Calculated properties

With optB86b-vdW on r2SCAN geometries, we obtain for Sb substituting for N in Ta5N6 (P63/mcm, hexagonal) (remark: not checked against measurements) an E_sol(Sb) vs. bulk Sb and N2 of 7.14 eV. Calculations on Na substituting for Si in RhSi (Pnma, orthorhombic) (chemical potentials bounded by the elemental phases or spontaneous vacancy formation, competing compounds not considered) with RPBE on r2SCAN geometries (remark: not checked against measurements) yield a heat of solution of bulk sodium at the Rh-rich limit of 1.70 eV and a heat of solution of bulk sodium at the Si-rich limit of 3.28 eV. Calculations on an additional aluminum atom in the amorphous GeSe matrix (q = +1, EF = Eg/2 above the VBM, average of the lowest-energy sites of all cells) with PBEsol on r2SCAN geometries (remark: not checked against measurements; a learned potential made the glass) yield an incorporation energy with respect to bulk Al of -0.92 eV and a solution energy relative to a free aluminum atom of -4.73 eV. Calculations on Ru substituting for Ir in IrAl (Pm-3m, cubic) with optB86b-vdW on r2SCAN geometries (remark: not checked against measurements) yield a dissolution energy of Ru with elemental bulk Ru and Ir as reference states of -0.25 eV. With DFT-r2SCAN, we obtain for Au on Si's site in IrSi (Pnma) (remark: not checked against measurements) a dissolution energy of Au with elemental bulk Au and Si as reference states of 3.44 eV. Calculations on In substituting for Si in Ni2Si (Pnma, orthorhombic) with optB86b-vdW on r2SCAN geometries (remark: not checked against measurements) yield a dissolution energy of In with elemental bulk In and Si as reference states of 1.78 eV. Calculations on an additional silver atom in the amorphous Ru50Ti50 matrix (geometry-optimized from the largest cavities, site average) with DFT-r2SCAN (remark: not checked against measurements; a learned potential made the glass; the glass settled further at some sites) yield an incorporation energy with respect to bulk Ag of 1.34 eV. Calculations on an additional silicon atom in the amorphous Zr41Si11N48 matrix (geometry-optimized from the largest cavities, site average) with RPBE on r2SCAN geometries (remark: not checked against measurements; a learned potential made the glass; the glass settled further at some sites) yield an incorporation energy with respect to bulk Si of 0.52 eV. With PBEsol on r2SCAN geometries, we obtain for Bi substituting for Si in CoSi2 (Fm-3m, cubic) (chemical potentials bounded by the elemental phases or spontaneous vacancy formation, competing compounds not considered) (remark: not checked against measurements) a heat of solution of bulk bismuth at the Co-rich limit of 2.45 eV and a heat of solution of bulk bismuth at the Si-rich limit of 3.32 eV. Calculations on Rh substituting for Mo in Mo2C (Pbcn, orthorhombic) (chemical potentials bounded by the elemental phases or spontaneous vacancy formation, competing compounds not considered) with RPBE on r2SCAN geometries (remark: not checked against measurements) yield a heat of solution of bulk rhodium at the Mo-rich limit of 0.91 eV and a heat of solution of bulk rhodium at the C-rich limit of 0.64 eV. With PBEsol on r2SCAN geometries, we obtain for a Cr interstitial in Ti3SiC2 (P63/mmc, hexagonal) (remark: not checked against measurements) a heat of solution of Cr from bulk chromium of 2.01 eV. With RPBE on r2SCAN geometries, we obtain for Bi substituting for Nb in NbAl3 (I4/mmm, tetragonal) (chemical potentials bounded by the elemental phases or spontaneous vacancy formation, competing compounds not considered) (remark: not checked against measurements) a heat of solution of bulk bismuth at the Nb-rich limit of 5.52 eV and a heat of solution of bulk bismuth at the Al-rich limit of 3.85 eV. Calculations on the bound F–vacancy pair, with the vacancy on the N site, in V2N (P-31m, trigonal) (lowest-energy N site, F coordinated by 6 V, vacancy formation energy included, F referenced to F2 gas and N to the pure element) with RPBE on rescaled r2SCAN geometries (remark: not checked against measurements) yield an energy of solution ΔE_sol (ZPE not included) of 1.85 eV and a solution energy including r2SCAN zero-point energy of 1.88 eV. With HSE06 on r2SCAN geometries, we obtain for an additional germanium atom in the amorphous AlN matrix (for q = 0, averaged over cells with only the lowest-energy site of each counted) (remark: not checked against measurements; a learned potential made the glass) a solution energy relative to a free germanium atom of -1.59 eV. Calculations on Os substituting for vanadium in V2AlC (P63/mmc, hexagonal) with DFT-r2SCAN (remark: not checked against measurements) yield a dissolution energy of Os with elemental bulk Os and V as reference states of 1.46 eV. Calculations on an additional hafnium atom in the amorphous HfO2 matrix (q = +4, EF = Eg/2 above the VBM, average of the lowest-energy sites of all cells) with DFT-r2SCAN (remark: not checked against measurements; a learned potential made the glass; the glass settled further in some cells) yield an incorporation energy with respect to bulk Hf of -4.50 eV and a solution energy relative to a free hafnium atom of -10.86 eV.